{"compound": "dehydrated amorphous SiO2 surface exposing strained silicon atoms and bearing 1.4 free OH groups per square nanometer", "system": "reacted BCl3 (split into BCl2 (on O) and Cl (on Si)), coverage 0.69 per nm²", "method": "r2SCAN on r2SCAN+rVV10 geometries", "remark": "one small patch, and a learned potential made the glass; the surface is metastable, as it has a lower form; other products may be lower", "E_vac(with adsorbate) − E_vac(without adsorbate) [eV]": 0.13}
{"compound": "gas-phase transition state leading from HfI4 + HOSiH2OSiH2OH to Hf(OSiH2OSiH2OH)I3 + HI", "system": "singlet path, step 1 of 2; path: proton relay through the neighboring OH; second reactant: a molecular model of a pair of neighbouring silanols; surface modeled: silica", "method": "ωB97X-D3(BJ)", "imaginary frequency magnitude [cm^-1]": 99, "Hirshfeld group charge Q of the atoms originating from the first reactant [e]": -0.27}
{"compound": "t-ZrO2 (space group P42/nmc) co-doped with 6.25% Gd and 3.12% Ce on cation sites plus 1.56% compensating V_O per O site", "system": "stress-free, one quasi-random Zr29Gd2CeO63 cell", "method": "r2SCAN+rVV10", "crystallographic density [g/cm³]": 6.263, "effective polar phonon frequency [cm^-1]": 228}
{"compound": "methanol adsorbed on clean Mo(110)", "system": "coverage 0.89 per nm², intact", "method": "r2SCAN+rVV10", "remark": "at best metastable, as a reacted form is lower in r2SCAN+rVV10", "Q_Bader(adsorbate), net [e]": -0.02, "ΔΦ_ads [eV]": -0.74}
{"compound": "hexafluorobutadiene adsorbed on hydroxylated wurtzite ZnO(10-10), with 3.0 terminal OH, 3.0 bridging OH and 3.0 H2O per nm²", "system": "coverage 0.75 per nm², intact", "method": "r2SCAN+rVV10", "remark": "at best metastable, as a reacted form is lower in r2SCAN+rVV10", "E_def,surf [eV]": 0.02, "adsorbate distortion energy [eV]": 0.01, "adsorbate-slab interaction energy, excluding deformation energies [eV]": -0.58, "E_ads,nl (nonlocal dispersion part of the adsorption energy) [eV]": -0.33}
{"compound": "Co(OH)2⁺ + O + 2e⁻ channel in electron ionization of gaseous CoO(OH)2", "method": "B2GP-PLYP-D3(BJ)//ωB97X-D3(BJ)", "remark": "not checked against measurements", "thermodynamic threshold (T = 0 K) [eV]": 11.03}
{"compound": "gas-phase dissociation MoOCl(NMe2) → MoOCl + NMe2", "method": "PBE0-D3(BJ)//ωB97X-D3(BJ)", "remark": "not checked against measurements; a ground state's spin is unsure", "bond dissociation energy at 0 K [eV]": 3.27}
{"compound": "an isolated pair of neutral Rb and Ba atoms", "system": "lowest electronic state found, relative to the separate atoms", "method": "scalar-relativistic r2SCAN", "remark": "not checked against measurements", "E_int at R = 1.4 Å [eV]": 68.50, "E_int at R = 1.5 Å [eV]": 49.62, "E_int at R = 1.6 Å [eV]": 36.11, "E_int at R = 1.8 Å [eV]": 19.41, "E_int at R = 2 Å [eV]": 10.71, "E_int at R = 2.2 Å [eV]": 5.935}